Computed values

When the point defect Cu_Zr in monoclinic ZrO₂ (P2₁/c) (total spin moment of 3 μB in the +2 charge state and 2 μB in the +1 charge state) is calculated with DD-r²SCAN (remark: the same atoms are lower as another defect; the spin is unsure), the mass-weighted displacement ΔQ between the charge states (+2/+1) is 2.67 amu^½ Å and the largest displacement of an atom between the charge states (+2/+1) is 0.16 Å.
We ran RPBE on interstitial O next to a vacancy of Al in Ni2Al3 (P-3m1) (vacancy on the 2d Al site) (remark: not checked against measurements; a lower pair with a displaced host atom isn't counted; only metastable, as the same atoms are lower as a pair) and found that its formation energy relative to that of O's most stable site (extreme Ni-rich limit, where a native defect costs no energy) is 2.03 eV, its formation energy relative to that of O's most stable site (extreme Al-rich limit, where a native defect costs no energy) is 3.30 eV and its formation energy relative to that of O's most stable site (chemical potentials midway between their two extremes) is 2.56 eV.